Calculations on the point defect H<sub>C</sub> in 4H-SiC (4H polytype, H displaced from the quasi-cubic C site, q = +1, defect density 1e20 cm^-3, without phonon-carrier scattering, orientation-averaged) with r2SCAN + T-matrix and Boltzmann transport (remark: this method missed its lab check on dopants that give free carriers; the defect's scattering is probably a little low) yield a reduction in lattice thermal conductivity at 300 K of 71 % and an additional thermal resistivity at 300 K of 5.8 m K/kW.
With HSE06 (partly with r2SCAN force constants) + T-matrix and Boltzmann transport, we obtain for the point defect Al<sub>C</sub> in cubic diamond (C) (charge state -1, free-carrier scattering neglected, defect concentration 1 × 10²⁰ cm⁻³) (remark: the same calculation in r2SCAN missed its lab check on dopants that give free carriers) a reduction in lattice thermal conductivity at 300 K of 67 % and an additional thermal resistivity at 300 K of 0.77 m K/kW.
Calculations on the point defect Ba<sub>Al</sub> in AlN (direction-averaged, q = -1, n<sub>def</sub> = 1e20 cm⁻³, carrier-phonon scattering not included) with r2SCAN + T-matrix and Boltzmann transport (remark: this method missed its lab check on dopants that give free carriers; the defect's scattering is probably a little low) yield a reduction in lattice thermal conductivity at 300 K of 71 % and an additional thermal resistivity at 300 K of 7.1 m K/kW.
Calculations on the point defect H<sub>O</sub> in MgO (charge state +1, free-carrier scattering neglected, defect concentration 1 × 10²⁰ cm⁻³) with r2SCAN + T-matrix and Boltzmann transport (remark: this method missed its lab check on dopants that give free carriers; the defect's scattering is probably a little low) yield a reduction in lattice thermal conductivity at 300 K of 9.7 % and an additional thermal resistivity at 300 K of 2.0 m K/kW.
Calculations on the point defect H<sub>N</sub> in BN in F-43m (1 × 10²⁰ cm⁻³ defects in the +1 charge state, 1 unpaired electron each, excluding scattering by free carriers) with PBEsol (partly with r2SCAN force constants) + T-matrix and Boltzmann transport (remark: the same calculation in r2SCAN missed its lab check on dopants that give free carriers; the defect's scattering is probably a little low; leaves out scattering by the defect's spin or reorientation; from a small supercell, whose images affect the defect strongly) yield a reduction in lattice thermal conductivity at 300 K of 65 % and an additional thermal resistivity at 300 K of 2.2 m K/kW.
Calculations on the oxygen monovacancy (V_O) in alpha-Ga<sub>2</sub>O<sub>3</sub> in R-3c (neutral defects, 1 × 10²⁰ cm⁻³, directionally averaged) with r2SCAN + T-matrix and Boltzmann transport (remark: this method missed its lab check; may not be converged in the phonon mesh; the change in the bonds probably reaches beyond the atoms calculated; a lower structure may have been missed; this charge state may not be the stable one) yield a reduction in lattice thermal conductivity at 300 K of 15 % and an additional thermal resistivity at 300 K of 11 m K/kW.
With HSE06 (partly with r2SCAN force constants) + T-matrix and Boltzmann transport, we obtain for interstitial Li in ZnInGaO4 in R3m (ordered model, charge +1, no free-carrier scattering, 1e20 defects/cm³, averaged over directions) (remark: the same calculation in r2SCAN missed its lab check on dopants that give free carriers; the defect's scattering is probably a little low; the real, disordered material conducts heat much less well; probably a little high, from the phonon mesh) a reduction in lattice thermal conductivity at 300 K of 12 % and an additional thermal resistivity at 300 K of 5.5 m K/kW.
With r2SCAN + T-matrix and Boltzmann transport, we obtain for the point defect Sb<sub>Be</sub> in α-BeO (direction-averaged, q = +1, n<sub>def</sub> = 1e20 cm⁻³, carrier-phonon scattering not included) (remark: this method missed its lab check on dopants that give free carriers; the defect's scattering is probably a little low) a reduction in lattice thermal conductivity at 300 K of 70 % and an additional thermal resistivity at 300 K of 6.6 m K/kW.
With PBEsol (partly with r2SCAN force constants) + T-matrix and Boltzmann transport, we obtain for the point defect Bi<sub>In</sub> in InP (neutral, defect concentration 1 × 10²⁰ cm⁻³) (remark: the same calculation in r2SCAN missed its lab check; from a small supercell, whose images affect the defect strongly) a reduction in lattice thermal conductivity at 300 K of 67 % and an additional thermal resistivity at 300 K of 40 m K/kW.
Calculations on the point defect Be<sub>Ga</sub> in GaAs (charge state -1, free-carrier scattering neglected, defect concentration 1 × 10²⁰ cm⁻³) with PBEsol (partly with r2SCAN force constants) + T-matrix and Boltzmann transport (remark: the same calculation in r2SCAN missed its lab check on dopants that give free carriers; the defect's scattering is probably a little low) yield a reduction in lattice thermal conductivity at 300 K of 19 % and an additional thermal resistivity at 300 K of 6.7 m K/kW.
Calculations on the point defect Mn<sub>Ge</sub> in zincblende GeSi in F-43m (ordered host lattice, charge-neutral defect with 3 unpaired electron spins, N<sub>defect</sub> = 1 x 10^20 cm^-3) with PBEsol (partly with r2SCAN force constants) + T-matrix and Boltzmann transport (remark: the same calculation in r2SCAN missed its lab check; leaves out scattering by the defect's spin or reorientation; rough, as its electronic state depends on the k-points; the real, disordered material conducts heat much less well) yield a reduction in lattice thermal conductivity at 300 K of 77 % and an additional thermal resistivity at 300 K of 30 m K/kW.
With r2SCAN + T-matrix and Boltzmann transport, we obtain for a vanadium interstitial defect in Si (defect density 1e20 cm-3, +2 charge state, 3 unpaired spins, electron-phonon scattering not included) (remark: this method missed its lab check on dopants that give free carriers; leaves out scattering by the defect's spin or reorientation) a reduction in lattice thermal conductivity at 300 K of 41 % and an additional thermal resistivity at 300 K of 4.2 m K/kW.
With PBEsol (partly with r2SCAN force constants) + T-matrix and Boltzmann transport, we obtain for the point defect W<sub>Hf</sub> in monoclinic HfO<sub>2</sub> (direction-averaged, q = +2, n<sub>def</sub> = 1e20 cm⁻³, carrier-phonon scattering not included) (remark: the same calculation in r2SCAN missed its lab check on dopants that give free carriers; the defect's scattering is probably a little low; the change in the bonds probably reaches beyond the atoms calculated; the host's anharmonic force constants fit less well than usual) a reduction in lattice thermal conductivity at 300 K of 7.5 % and an additional thermal resistivity at 300 K of 6.2 m K/kW.
With HSE06 (partly with r2SCAN force constants) + T-matrix and Boltzmann transport, we obtain for interstitial Cu in zinc-blende AlP in F-43m (charge +1, no free-carrier scattering, 1e20 defects/cm³) (remark: the same calculation in r2SCAN missed its lab check on dopants that give free carriers; the defect's scattering is probably a little low) a reduction in lattice thermal conductivity at 300 K of 56 % and an additional thermal resistivity at 300 K of 12 m K/kW.
Calculations on Pb on Ga's site in wurtzite GaN in P63mc (charge +1, no free-carrier scattering, 1e20 defects/cm³, averaged over directions) with PBEsol (partly with r2SCAN force constants) + T-matrix and Boltzmann transport (remark: the same calculation in r2SCAN missed its lab check on dopants that give free carriers; the defect's scattering is probably a little low; from a small supercell, whose images affect the defect strongly) yield a reduction in lattice thermal conductivity at 300 K of 58 % and an additional thermal resistivity at 300 K of 6.1 m K/kW.
With PBEsol (partly with r2SCAN force constants) + T-matrix and Boltzmann transport, we obtain for the point defect H<sub>N</sub> in β-Si<sub>3</sub>N<sub>4</sub> in P6<sub>3</sub>/m (1 × 10²⁰ cm⁻³ uncharged defects, N sublattice (2c, on the C<sub>3</sub> axis), H displaced from the ideal site on relaxation, orientation-averaged) (remark: the same calculation in r2SCAN missed its lab check; this method makes the pure crystal's conductivity far too high; a defect's relative effect may be much too large; rough, as an atom is too loosely held to be harmonic) a reduction in lattice thermal conductivity at 300 K of 61 %.